Computed values

r²SCAN run on excess Rh atom dissolved in P-doped SiO2 glass with P:Si of 1:8, q = 0, mean over supercells (remark: the glass is a bond-switching model) finished: Bader charge of Rh at the migration saddle point = 0.09 e, transition-state total magnetic moment for migration = 1 Bohr magnetons, shortest interatomic distance to Rh at the migration transition state = 2.17 Å, strain energy of the glass at the transition state of migration = 0.74 eV